Calculated properties

Q: What does r2SCAN+rVV10 give for Ru(0001) with adsorbed Mo(C6H6)2 and no other surface species or termination layer (adsorbed without dissociation, 0.99/nm²) (remark: partly dissociated, with a bond stretched by over 18%; at best metastable, as a reacted form is lower in r2SCAN+rVV10)?
A: The deformation energy of the surface is 0.77 eV, the deformation energy of the adsorbate is 6.92 eV, the interaction energy of the deformed adsorbate and surface is -10.87 eV and the nonlocal dispersion term of the adsorption energy is -1.40 eV.